Calculations on L12 lanthanum tristannide (Pm-3m) with r2SCAN (remark: not checked against measurements; the lattice has imaginary phonons at 295 K in one or more functionals) yield a Sn d contribution to the projected density of states at the Fermi level of 2 %. Calculations on Li2AuGa (F-43m) with r2SCAN (remark: not checked against measurements) yield a Ga p contribution to the projected density of states at the Fermi level of 64 %. Calculations on niobium tin carbide MAX phase with r2SCAN (remark: not checked against measurements) yield a Nb-s fraction of the projected DOS at the Fermi energy of 1 %, a Nb p contribution to the projected density of states at the Fermi level of 1 %, a Nb d contribution to the projected density of states at the Fermi level of 77 %, a Sn-s fraction of the projected DOS at the Fermi energy of 3 %, a Sn p contribution to the projected density of states at the Fermi level of 12 % and a Sn d contribution to the projected density of states at the Fermi level of 1 %. Calculations on trinickel silicide (Ni3Si) (Pm-3m) with r2SCAN (remark: not checked against measurements) yield a Si p contribution to the projected density of states at the Fermi level of 3 %, a Ni p contribution to the projected density of states at the Fermi level of 1 % and a Ni d contribution to the projected density of states at the Fermi level of 96 %. With r2SCAN, we obtain for Pd2YSi2 (I4/mmm) (remark: not checked against measurements) an Y-s fraction of the projected DOS at the Fermi energy of 2 %, an Y p contribution to the projected density of states at the Fermi level of 1 %, an Y d contribution to the projected density of states at the Fermi level of 27 %, a Si-s fraction of the projected DOS at the Fermi energy of 4 %, a Si p contribution to the projected density of states at the Fermi level of 28 % and a Si d contribution to the projected density of states at the Fermi level of 1 %. Calculations on orthorhombic PtSi (Pnma) with r2SCAN (remark: not checked against measurements; the lattice has imaginary phonons at 295 K in one or more functionals) yield a Si-s fraction of the projected DOS at the Fermi energy of 14 %, a Si p contribution to the projected density of states at the Fermi level of 36 %, a Si d contribution to the projected density of states at the Fermi level of 1 %, a Pt-s fraction of the projected DOS at the Fermi energy of 3 %, a Pt p contribution to the projected density of states at the Fermi level of 4 % and a Pt d contribution to the projected density of states at the Fermi level of 43 %. Calculations on ScNi (Pm-3m) with r2SCAN (remark: not checked against measurements) yield a Sc-s fraction of the projected DOS at the Fermi energy of 9 %, a Sc p contribution to the projected density of states at the Fermi level of 4 %, a Sc d contribution to the projected density of states at the Fermi level of 40 %, a Ni-s fraction of the projected DOS at the Fermi energy of 5 %, a Ni p contribution to the projected density of states at the Fermi level of 8 % and a Ni d contribution to the projected density of states at the Fermi level of 35 %. With r2SCAN, we obtain for PdLi (P-6m2) (remark: not checked against measurements) a Li-s fraction of the projected DOS at the Fermi energy of 18 %, a Li p contribution to the projected density of states at the Fermi level of 1 %, a Pd-s fraction of the projected DOS at the Fermi energy of 13 %, a Pd p contribution to the projected density of states at the Fermi level of 2 % and a Pd d contribution to the projected density of states at the Fermi level of 65 %.